Computed values

Os on Al's site in alpha-Al2O3 (R-3c) (charge 0, spin 1/2, about C3 symmetry, nucleus: Al with 6 O at 1.85 to 1.97 Å, 2.81 Å from the atom with the most spin, mean of 3 alike) was studied in hybrid DFT (HSE06) (remark: the isotropic part lacks core polarization), where its principal ²⁷Al hyperfine value (smallest in size) equals 4.13 MHz, its principal ²⁷Al hyperfine value (middle in size) equals 4.27 MHz and its principal ²⁷Al hyperfine value (largest in size) equals 6.29 MHz. Within hybrid DFT (HSE06), Va$_\text{N}$-Ga$_\text{Al}$ in aluminium nitride (AlN) (charge 0, spin 1/2, about C1 symmetry, nucleus: Al with 3 N at 1.88 to 1.91 Å, 3.09 Å from the atom with the most spin) (remark: the isotropic part lacks core polarization) is found to have a principal ²⁷Al hyperfine value (smallest in size) of 102 MHz, a principal ²⁷Al hyperfine value (middle in size) of 105 MHz and a principal ²⁷Al hyperfine value (largest in size) of 131 MHz.